the intermediate in the aqueous cleavage of the Ge-H bond of Ge(GeH3)2(SiH3)-H (a cluster model of SiGe) by OH⁻, 3 further explicit waters, etchant at 1 mol/L, direct path with no adduct; at this point: with the bond broken and a new group on the center / ωB97M-V/SMD//B3LYP-D4 / intrinsic atomic orbital charge on the central Ge 0.40 e / intrinsic atomic orbital charge on the leaving H -0.60 e / Ge-O Wiberg bond order (new bond) 0.75
the second transition state in the aqueous cleavage of the Ge-Ge bond of Ge(GeH3)(OH)2-GeH3 (a cluster model of germanium) by water (helped by HF), 3 further explicit waters, etchant at 1 mol/L, direct path with no adduct; at this point: 2 H transfers / ωB97M-V/SMD//B3LYP-D4 / intrinsic atomic orbital charge on the central Ge 1.33 e / intrinsic atomic orbital charge on the leaving Ge -0.33 e
third intermediate in the aqueous cleavage of the Ge-Ge bond of GeF3-GeH3 (a cluster model of germanium) by HF2⁻, 3 further explicit waters, etchant at 1 mol/L, associative path; at this point: with the bond broken and a new group on the center / ωB97M-V/SMD//B3LYP-D4 / intrinsic atomic orbital charge on the central Ge 1.97 e / intrinsic atomic orbital charge on the leaving Ge -0.31 e
fourth transition state in the aqueous oxidation of the Ge-Sn bond of GeF3-SnH3 (a cluster model of GeSn) by peracetic acid, 3 further explicit waters, etchant at 1 mol/L, multistep oxidation; at this point: Sn-O forms and Sn-O breaks / ωB97M-V/SMD//B3LYP-D4 / intrinsic atomic orbital charge on the central Ge 1.00 e / intrinsic atomic orbital charge on the leaving Sn 1.02 e
first intermediate in the aqueous cleavage of the Ge-Ge bond of Ge(GeH3)3-GeH3 (a cluster model of germanium) by water, 3 further explicit waters, in pure water, direct path with no adduct; at this point: with the bond broken and a new group on the center / ωB97M-V/SMD//B3LYP-D4 / intrinsic atomic orbital charge on the central Ge 0.42 e / intrinsic atomic orbital charge on the leaving Ge -0.37 e / Ge-O Wiberg bond order (new bond) 0.69
third transition state in the aqueous cleavage of the Ge-H bond of Ge(GeH3)(OH)2-H (a cluster model of germanium) by OH⁻, 3 further explicit waters, etchant at 1 mol/L, associative path; at this point: 2 H transfers / ωB97M-V/SMD//B3LYP-D4 / intrinsic atomic orbital charge on the central Ge 1.35 e / intrinsic atomic orbital charge on the leaving H -0.43 e
third transition state in the aqueous cleavage of the Ge-H bond of GeH(GeH3)2-H (a cluster model of germanium) by OH⁻, 2 further explicit waters, etchant at 1 mol/L, associative path; at this point: H transfer / ωB97M-V/SMD//B3LYP-D4 / intrinsic atomic orbital charge on the central Ge 0.57 e / intrinsic atomic orbital charge on the leaving H -0.47 e
transition state of the first step in aqueous-phase Ge-Sn cleavage of the GeSn model compound GeH3-SnH3 by F⁻, 3 further explicit waters, etchant at 1 mol/L, direct path with no adduct; at this point: Ge-F forms, Ge-O forms and Ge-Sn breaks / ωB97M-V/SMD//B3LYP-D4 / intrinsic atomic orbital charge on the central Ge 0.86 e / intrinsic atomic orbital charge on the leaving Sn -0.25 e
the second transition state in the aqueous cleavage of the Ge-Ge bond of GeH(GeH3)(SiH3)-GeH3 (a cluster model of SiGe) by water, 3 further explicit waters, in pure water, direct path with no adduct; at this point: Ge-O breaks and H transfer / ωB97M-V/SMD//B3LYP-D4 / intrinsic atomic orbital charge on the central Ge 0.47 e / intrinsic atomic orbital charge on the leaving Ge -0.17 e
intermediate in the aqueous oxidation of the Ge-Si bond of Ge(SiH3)(OH)2-SiH3 (a cluster model of SiGe) by H2O2 with HCl, 3 further explicit waters, etchant at 1 mol/L, its parts already together, multistep oxidation; at this point: with the bond broken and nothing in its place / ωB97M-V/SMD//B3LYP-D4 / intrinsic atomic orbital charge on the central Ge 0.45 e / intrinsic atomic orbital charge on the leaving Si 1.01 e
second TS of hydrolytic Ge–Si bond scission by H2O in aqueous GeH3-SiH3 (a molecular model of SiGe), 3 further explicit waters, in pure water, direct path with no adduct; at this point: 2 H transfers / ωB97M-V/SMD//B3LYP-D4 / intrinsic atomic orbital charge on the central Ge 0.82 e / intrinsic atomic orbital charge on the leaving Si -0.12 e
third transition state of the Ge-Si cleavage reaction in the aqueous etching of SiGe by HF (modeled with the GeH(OH)2-SiH3 cluster), 3 further explicit waters, etchant at 1 mol/L, associative path; at this point: 2 H transfers / ωB97M-V/SMD//B3LYP-D4 / intrinsic atomic orbital charge on the central Ge 1.56 e / intrinsic atomic orbital charge on the leaving Si -0.10 e
the second transition state in the aqueous cleavage of the Ge-Ge bond of GeH2(GeH3)-GeH3 (a cluster model of germanium) by water (helped by H3PO4), 3 further explicit waters, etchant at 1 mol/L, direct path with no adduct; at this point: H transfer / ωB97M-V/SMD//B3LYP-D4 / intrinsic atomic orbital charge on the central Ge 0.67 e / intrinsic atomic orbital charge on the leaving Ge -0.17 e
second intermediate in the aqueous cleavage of the Ge-Ge bond of GeH(GeH3)F-GeH3 (a cluster model of germanium) by HF, 3 further explicit waters, etchant at 1 mol/L, associative path; at this point: with the bond broken and a new group on the center / ωB97M-V/SMD//B3LYP-D4 / intrinsic atomic orbital charge on the central Ge 1.14 e / intrinsic atomic orbital charge on the leaving Ge -0.38 e
third transition state in the aqueous cleavage of the Ge-Ge bond of Ge(GeH3)2F-GeH3 (a cluster model of germanium) by HF2⁻, 3 further explicit waters, etchant at 1 mol/L, associative path; at this point: H transfer / ωB97M-V/SMD//B3LYP-D4 / intrinsic atomic orbital charge on the central Ge 1.01 e / intrinsic atomic orbital charge on the leaving Ge -0.23 e
second intermediate in the aqueous cleavage of the Ge-Ge bond of Ge(GeH3)(OH)2-GeH3 (a cluster model of germanium) by HF, 3 further explicit waters, etchant at 1 mol/L, associative path; at this point: with the bond broken and a new group on the center / ωB97M-V/SMD//B3LYP-D4 / intrinsic atomic orbital charge on the central Ge 1.40 e / intrinsic atomic orbital charge on the leaving Ge -0.36 e / Ge-F Wiberg bond order (new bond) 0.60
the third intermediate in the aqueous cleavage of the Ge-Si bond of GeH2(OH)-SiH3 (a cluster model of SiGe) by F⁻, 3 further explicit waters, etchant at 1 mol/L, associative path; at this point: with the bond broken and a new group on the center / ωB97M-V/SMD//B3LYP-D4 / intrinsic atomic orbital charge on the central Ge 1.20 e / intrinsic atomic orbital charge on the leaving Si -0.29 e / Ge-F Wiberg bond order (new bond) 0.51
third transition state in the aqueous cleavage of the Ge-H bond of GeH(GeH3)F-H (a cluster model of germanium) by OH⁻, 3 further explicit waters, etchant at 1 mol/L, associative path; at this point: H transfer / ωB97M-V/SMD//B3LYP-D4 / intrinsic atomic orbital charge on the central Ge 1.07 e / intrinsic atomic orbital charge on the leaving H -0.51 e
intermediate in the aqueous cleavage of the Ge-Ge bond of GeH(GeH3)(OH)-GeH3 (a cluster model of germanium) by HF2⁻, 3 further explicit waters, etchant at 1 mol/L, direct path with no adduct; at this point: with the bond broken and a new group on the center / ωB97M-V/SMD//B3LYP-D4 / intrinsic atomic orbital charge on the central Ge 1.08 e / intrinsic atomic orbital charge on the leaving Ge -0.40 e / Ge-F Wiberg bond order (new bond) 0.57
reaction intermediate for Ge–Si bond cleavage by OH⁻ in the SiGe cluster model GeH(GeH3)2-SiH3 in aqueous solution, 3 further explicit waters, etchant at 1 mol/L, direct path with no adduct; at this point: with the bond broken and a new group on the center / ωB97M-V/SMD//B3LYP-D4 / intrinsic atomic orbital charge on the central Ge 0.54 e / intrinsic atomic orbital charge on the leaving Si -0.28 e / Ge-O Wiberg bond order (new bond) 0.72
third transition state of the Ge-Si cleavage reaction in the aqueous etching of SiGe by HF (modeled with the Ge(SiH3)(OH)2-SiH3 cluster), 3 further explicit waters, etchant at 1 mol/L, associative path; at this point: 2 H transfers / ωB97M-V/SMD//B3LYP-D4 / intrinsic atomic orbital charge on the central Ge 1.37 e / intrinsic atomic orbital charge on the leaving Si -0.07 e
the intermediate in the aqueous cleavage of the Ge-Ge bond of GeH(SiH3)2-GeH3 (a cluster model of SiGe) by water, 3 further explicit waters, in pure water, direct path with no adduct; at this point: with the bond broken and a new group on the center / ωB97M-V/SMD//B3LYP-D4 / intrinsic atomic orbital charge on the central Ge 0.45 e / intrinsic atomic orbital charge on the leaving Ge -0.39 e / Ge-O Wiberg bond order (new bond) 0.59
the second transition state in the aqueous cleavage of the Ge-Ge bond of Ge(GeH3)(OH)2-GeH3 (a cluster model of germanium) by water (helped by F⁻), 3 further explicit waters, etchant at 1 mol/L, direct path with no adduct; at this point: H transfer / ωB97M-V/SMD//B3LYP-D4 / intrinsic atomic orbital charge on the central Ge 1.33 e / intrinsic atomic orbital charge on the leaving Ge -0.36 e
second intermediate in the aqueous cleavage of the Ge-Si bond of GeH(SiH3)F-SiH3 (a cluster model of SiGe) by F⁻, 3 further explicit waters, etchant at 1 mol/L, associative path; at this point: with the bond broken and a new group on the center / ωB97M-V/SMD//B3LYP-D4 / intrinsic atomic orbital charge on the central Ge 1.08 e / intrinsic atomic orbital charge on the leaving Si -0.26 e / Ge-O Wiberg bond order (new bond) 0.33
second TS of hydrolytic Ge–Sn bond scission by H2O in aqueous GeH3-SnH3 (a molecular model of GeSn), 3 further explicit waters, in pure water, direct path with no adduct; at this point: H transfer / ωB97M-V/SMD//B3LYP-D4 / intrinsic atomic orbital charge on the central Ge 0.82 e / intrinsic atomic orbital charge on the leaving Sn 0.10 e
first intermediate in the aqueous cleavage of the Ge-Ge bond of GeH2(GeH3)-GeH3 (a cluster model of germanium) by NH3, 3 further explicit waters, etchant at 1 mol/L, direct path with no adduct; at this point: with the bond broken and a new group on the center / ωB97M-V/SMD//B3LYP-D4 / intrinsic atomic orbital charge on the central Ge 0.61 e / intrinsic atomic orbital charge on the leaving Ge -0.41 e / Ge-N Wiberg bond order (new bond) 0.68
second intermediate in the aqueous cleavage of the Ge-Ge bond of GeH3-GeH3 (a cluster model of germanium) by F⁻, 3 further explicit waters, etchant at 1 mol/L, direct path with no adduct; at this point: with the bond broken and a new group on the center / ωB97M-V/SMD//B3LYP-D4 / intrinsic atomic orbital charge on the central Ge 0.86 e / intrinsic atomic orbital charge on the leaving Ge -0.40 e